First-principles data

As_Si-F_i in alpha-quartz silicon dioxide (P3_221, trigonal) (charge +1, spin 1/2, about C1 symmetry, nucleus: O with 2 Si at 1.59 to 1.61 Å, 4.11 Å from the atom with the most spin) was studied in DFT-HSE06, where its net p spin on the atom (in its PAW sphere) equals 0.010 electrons.

Within DFT-HSE06, F_O-Vac_Sn in rutile stannic oxide (charge -2, spin 1/2, about C1 symmetry, nucleus: O with 2 Sn at 2.07 to 2.10 Å, with the most spin) is found to have a net p spin on the atom (in its PAW sphere) of 0.725 electrons.

The N_Si defect in beta-trisilicon tetranitride (charge -2, spin 1/2, about C1 symmetry, nucleus: N with 1 N at 1.43 Å and 2 Si at 1.73 to 1.78 Å, 1.43 Å from the atom with the most spin) was studied in DFT-HSE06, where its net p spin on the atom (in its PAW sphere) equals 0.028 electrons.

Within DFT-HSE06, N_O-N_O in monoclinic hafnium dioxide (P2_1/c, monoclinic) (charge +1, spin 1/2, on the O site with 3 Hf at a mean 2.08 Å and the O site with 3 Hf at a mean 2.08 Å, about C1 symmetry, nucleus: O with 4 Hf at 2.15 to 2.26 Å, 5.03 Å from the atom with the most spin) is found to have a net p spin on the atom (in its PAW sphere) of 0.005 electrons.